Compound & Space group & Case & Theory & Remark & γ$_{surf}$ [J m-2] \\
\hline
ordered CdSb$_{0.5}$As$_{0.5}$ (010) & Pca2$_{1}$ & - & r²SCAN+rVV10 & - & 0.57 \\
O$_{3}$PaTl (100) & Pm$\bar{3}$m & - & DFT (r2SCAN) & may be polar & 1.34 \\
Cs$_{2}$P$_{7}$Tl (13$\bar{1}$) & Cm & - & r²SCAN+rVV10 & - & 0.27 \\
HfS$_{8}$Sn$_{4}$Ta$_{3}$ (0001) & P6$_{3}$/mmc & - & r²SCAN+rVV10 & - & 0.52 \\
BeCdSi2P4 & I-4 & (102) surface & DFT (r2SCAN) & - & 0.94 \\
Ir$_{4}$Si$_{5}$ (001) & P2$_{1}$/m & - & DFT (r2SCAN) & - & 1.98 \\
F$_{4}$H$_{2}$KMg$_{2}$Na (001) & Immm & - & r²SCAN+rVV10 & - & 0.64 \\
NiPtS2Cl2 & P-3m1 & (01-14) surface & r²SCAN+rVV10 & - & 0.65 \\
Br$_{6}$GeNa$_{2}$Sn (2$\bar{1}$$\bar{1}$3) & R3 & - & r²SCAN+rVV10 & - & 0.22 \\
Sb$_{2}$Te$_{3}$Zn$_{4}$ (112) & P$\bar{4}$m2 & - & r²SCAN+rVV10 & - & 0.49 \\
In$_{3}$O$_{6}$Sn (0001) & R3 & - & DFT (r2SCAN) & - & 0.24 \\
ordered Mg$_{0.5}$Zn$_{0.5}$O (100) & Pna2$_{1}$ & - & DFT (r2SCAN) & - & 1.30 \\